DFT results

At the r²SCAN on HSE06 geometries level, the Ta_Sn–Zn_Sn center in rutile SnO2 (charge 0, spin 1/2, about Cs symmetry, nucleus: Sn with 6 O at 2.01 to 2.08 Å, 4.7 Å from the atom with the most spin) (remark: the isotropic part lacks core polarization) shows a ¹¹⁹Sn isotropic hyperfine parameter of 23.3 MHz and an anisotropic part (A∥ − a)/2 of the ¹¹⁹Sn hyperfine interaction of 0.41 MHz.